With rev-vdW-DF2, we obtain for Pt(MeCp)(CH3) adsorbed on Pt(111) a net atoms-in-molecules (AIM) charge of the adsorbate of 0.23 e, an adsorption-induced work function shift Δφ for a surface area of 1.29 nm² per adsorbate of -1.22 eV and a maximum harmonic vibrational wavenumber of the adsorbate of 3047 1/cm.
Calculations on Si3H8* dissociation into SiH3SiH2* and SiH3* on the Co/Si-terminated CoSi2(110) surface with harmonic transition-state theory on RPBE//rev-vdW-DF2 (remark: a bond is so stretched that an adsorbate may be little more than its pieces; a lower path, on which other bonds change too, may exist; it probably has a faster way to split; only an estimate, as no saddle converged; a reactant or product has no intact minimum) yield a log10 of the backward rate constant in site⁻¹ s⁻¹ at 300 °C and unit coverages of -0.6.
With harmonic transition-state theory on RPBE//rev-vdW-DF2, we obtain for the reaction RhCp(CO)2* → RhCp(CO)* + CO* on Rh(111) precovered with 10.2 O per nm² (1.57 nm² surface supercell) (remark: may be too fast, as any rise to the separated fragments isn't counted; the reactant is unbound in this method, so this means little) a base-10 logarithm of the forward reaction rate constant in s⁻¹ at 200 °C of 9.8, a base-10 logarithm of the forward reaction rate constant in s⁻¹ at 300 °C of 10.3 and a base-10 logarithm of the forward reaction rate constant in s⁻¹ at 400 °C of 10.6.
Calculations on a pair of neutral Si and Fe atoms in vacuum (lowest electronic state found, positive when Fe carries the partial positive charge) with scalar-relativistic r²SCAN yield an electric dipole moment at an internuclear distance of 0.2 Å of -4.10 D, an electric dipole moment at an internuclear distance of 0.25 Å of -3.09 D, an electric dipole moment at an internuclear distance of 0.3 Å of -0.98 D, an electric dipole moment at an internuclear distance of 0.35 Å of -0.70 D, an electric dipole moment at an internuclear distance of 0.4 Å of -0.67 D and an electric dipole moment at an internuclear distance of 0.45 Å of -1.19 D.
Calculations on a Zn atom (in CH3Zn; bonded to C, and to 2 O of the surface) of reacted ZnMe2 (split into CH3Zn (on O) and CH3 (on Al)) on clean (0001) face of Al2O3 in the alpha phase (adsorbate coverage of 0.73 per nm²) with HSE06 ΔSCF on r²SCAN+rVV10 geometries (remark: its lab check passed, but had no case like this; its calibration, in a metal, may not carry over; other products may be lower) yield a BE(Zn 2p3/2) relative to E_vac of the surface prior to adsorption (single-line experimental calibration) of 1026.48 eV.
Calculations on the reaction [C8H20NSi]* + HfCp(NMe2)3 → NMe2* + [C8H20NSi]Hf(C5H5)(NMe2)2* (HfCp(NMe2)3 = (cyclopentadienyl)tris(dimethylamido)hafnium) at a full inhibitor layer of butyl(dimethylamino)dimethylsilane (bound by SiMe2(nBu)(NMe2) → SiC8H20N* + ½ H2; 1.3 per nm²) on bare Cu(111) (1.48 nm² cell) with r²SCAN+rVV10 (remark: not checked against measurements; a structure isn't fully relaxed; from a constrained structure, not a true saddle) yield a transition-state energy referenced to the reactants at infinite separation of 1.90 eV and an E_TS − E_IS, with the adsorbed state as initial state (IS) of 2.84 eV.
With RPBE//rev-vdW-DF2, we obtain for SiF(CH3)2(ads) → Si(CH3)2(ads) + F(ads) on the Ru(0001) surface a transition-state energy relative to the adsorbed reactant of 0.94 eV.
Calculations on the reaction Al(CH3)F* → Al(CH3)* + F* on Al/Ir-terminated IrAl(110) with optB88-vdW//rev-vdW-DF2 (remark: this method puts whole depositions too far uphill) yield a reaction energy for separately adsorbed reactants and products of 0.82 eV.
Calculations on the cleavage of the Ge–Si bond by aqueous OH⁻ in the Ge(GeH3)2(OH)-SiH3 cluster model of SiGe (3 additional explicit water molecules, 1 M etchant, associative mechanism) with PBE0-D3(BJ)/SMD//B3LYP-D4 (remark: this method missed its lab check) yield a G_rel of the product complex (25 °C, reference: infinitely separated reactants) of 18.5 kJ/mol.
Calculations on interstitial W in zinc-blende InP [F-43m] with DD-RSH-CAM (remark: a lower state may be missing; spin-orbit coupling matters here, and is left out; less sure for a partly filled d or f shell; this method missed its lab check) yield a triple donor level (3+/2+) above E_v of 0.42 eV, a triple donor level (3+/2+) below E_c of 1.03 eV, a double donor level (2+/1+) above E_v of 1.01 eV and a double donor level (2+/1+) below E_c of 0.44 eV.
Calculations on rs-Al0.75Sc0.25N doped with 8.33 cation% Hf and 8.33 anion% C (fully relaxed, single Al32Sc12Hf4C4N44 SQS) with r²SCAN (remark: not checked against measurements) yield an a-axis length of 4.247 angstrom.
Calculations on half-Heusler MgPdSb ((111)-oriented single crystal, current direction [10-1], completely diffuse boundary scattering at the surfaces) with r²SCAN + a Boltzmann size-effect model (remark: not checked against measurements; its bulk resistivity comes from a calculation that missed its lab check) yield a line resistivity at 295 K (5 nm CD, aspect ratio 1) of 35.3 μΩ cm, a line resistivity at 295 K (10 nm CD, aspect ratio 1) of 22.4 μΩ cm and a line resistivity at 295 K (20 nm CD, aspect ratio 1) of 16.0 μΩ cm.
With r²SCAN, we obtain for a Zn atom (bonded to 4 O; to 5 O without the defect; 3.26 Å from the defect) at interstitial H (charge -1; as H on metal; nearest metals Zn at 1.7 Å, Ga at 1.8 Å, Ga at 3.0 Å, Zn at 3.3 Å and Ga at 3.3 Å) in amorphous InGaZnO4 generated with a cooling rate of 3 K/ps (remark: such values missed their lab check; a learned potential made the glass; usually not the lowest form at this charge; includes a lasting rearrangement of the glass) a zinc-67 quadrupolar coupling C_Q of 21.3 MHz and an electric field gradient asymmetry parameter of 0.78.
With r²SCAN+rVV10, we obtain for Ru(0001) under a methylated silica monolayer that faces it with 2 methyl groups and 2 hydroxyl groups per Si8O12 cell (a model of a low-k dielectric) (remark: an idealized interface) a d_min(Ru-C) of 3.15 angstrom, a d_min(Ru-H) of 2.60 angstrom, a d_min(Ru-O) of 2.28 angstrom, a d_min(Ru-Si) of 3.74 angstrom, a work function including the monolayer's own dipole of 3.66 eV and a Bader charge of the monolayer per cell of -0.14 e.
Calculations on the reaction TiCpCl3* + H* → TiCl3* + CpH* on Si-terminated C54-TiSi2(111) with rev-vdW-DF2 (remark: this method puts whole depositions too far uphill) yield a reaction energy for separately adsorbed reactants and products of 0.29 eV.
With transition-state theory on RPBE//r²SCAN+rVV10, we obtain for the etch step (*Ge)(*GeH)(*Si)Si(OH) + HF(g) → (*Ge)(*Si)SiF(OH) + *GeH2 (HF breaking the Si-Ge dimer bond) on Si0.5Ge0.5(100) with coadsorbed OH (on every dimer Si) and H (on every dimer Ge) in an alternating-side pattern along the row (initial d(Si–O) = 1.66 Å, d(Si–Si) = 2.36 Å, d(Si–Ge) = 2.40 and 2.46 Å at the reacting Si, 2.46 Å bond cleaved, 1.22 nm² supercell) (remark: r2SCAN+rVV10 missed its lab check on barriers; one random arrangement of the alloy) a log10 of the forward rate per vacant site (s⁻¹) from the gas at a reactant partial pressure of 1 Torr and 25 °C of -18.4, a log10 of the forward rate per vacant site (s⁻¹) from the gas at a reactant partial pressure of 1 Torr and 250 °C of -9.3, a log10 of the forward rate per vacant site (s⁻¹) from the gas at a reactant partial pressure of 1 Torr and 600 °C of -4.4, a log₁₀ of the surface reaction rate constant k (s⁻¹) from the adsorbed state at 25 °C of -13.2, a log₁₀ of the surface reaction rate constant k (s⁻¹) from the adsorbed state at 250 °C of -2.0 and a log₁₀ of the surface reaction rate constant k (s⁻¹) from the adsorbed state at 600 °C of 4.0.
Calculations on the gas-phase reaction As(NHtBu)3 → As(NH2)(NHtBu)2 + Me2C=CH2 with ωB97M(2)//PBE0-D3(BJ) (remark: not checked against measurements) yield a one-step activation enthalpy at 298 K of 282.0 kJ/mol.
With r²SCAN, we obtain for the polar Pca2₁ phase of Hf0.5Zr0.5O2 with 3.12 cat.% Al and 3.12 cat.% Ta (cell relaxed to zero stress, single Hf15Zr15AlTaO64 SQS, all units switched together through Pbcm, oxygen penetrating the cation planes) (remark: the same calculation in r2SCAN+rVV10 missed its lab check; real films switch at far lower fields) an intrinsic switching field from the maximum slope of the energy path, forward of 15.0 MV/cm and an intrinsic switching field from the maximum slope of the energy path, backward of 15.0 MV/cm.
Calculations on Se on N's site in wurtzite AlN [P63mc] (charge +1, atom: N with 5 Al at 1.92 to 2.48 Å, 4.8 Å from the defect) with r²SCAN yield a ground-state Bader charge of N of -2.42 e and a defect-induced change in the Bader charge on nitrogen of -0.02 e.
Calculations on wurtzite GaN alloyed with Mg and Ti at 16.7% and 16.7% of the cation sites, respectively (film orientation (0001), -2% biaxial strain, Ga32Mg8Ti8N48 simulation cell, one quasi-random structure) with GGA-PBEsol (remark: not checked against measurements) yield a static relative permittivity ε_r normal to c at constant strain of 11.09 and a static dielectric constant along c at fixed strain of 12.74.
With ωB97X-D3(BJ), we obtain for gaseous BrF3⁻ (doublet, anion of: bromine trifluoride) a shortest center-to-ligand Br-F distance of 1.906 angstrom, a maximum centre-to-ligand Br–F distance of 2.209 angstrom, a smallest F–Br–F bond angle of 91 ° and a max. bond angle F-Br-F of 177 °.
Calculations on Al on Ga's site near the interface of amorphous HfO2 on amorphous InGaZnO4 (1.0 Å into the amorphous InGaZnO4 from interface 1) with r²SCAN (remark: one site in one model; shallow levels aren't counted) yield a charge state stable throughout the band gap of amorphous InGaZnO4 of 0.00 e.
Calculations on vacancy-compensated Ba-doped Hf0.5Zr0.5O2 (monoclinic, P21/c) with 3.12% Ba on cation sites and 1.56% vacancies on O sites (Zr16Hf15BaO63 SQS supercell, one configuration, matched to the polar phase's (111) plane at 0% biaxial strain, own lowest-energy orientation) with DFT-LDA (remark: not checked against measurements) yield a smallest pseudocubic lattice constant of 5.062 angstrom, an intermediate pseudo-cubic cell parameter of 5.156 angstrom and a longest pseudocubic lattice parameter of 5.329 angstrom.
With r²SCAN, we obtain for an O atom (bonded to 2 In and 1 Zn; 3.93 Å from the defect) at interstitial H (charge -1; as a hydroxyl; nearest metals Zn at 2.4 Å, In at 2.5 Å, Zn at 2.7 Å, Zn at 2.7 Å and In at 2.9 Å) in amorphous In-Ga-Zn oxide (In:Ga:Zn = 2:1:2) (remark: not checked against measurements; a learned potential made the glass; metals trap two of the electrons, and in HSE06 such forms are almost never as stable as charge +1; includes a lasting rearrangement of the glass; without the cell's charged background, about 0.2 eV higher per unit of positive charge; with the core hole its sign may differ) an O 1s BE shift (initial state only) vs. mean O BE of the defect-free film of -0.33 eV and an O 1s binding energy shift in the initial-state approximation, relative to the same atom without the defect of 0.57 eV.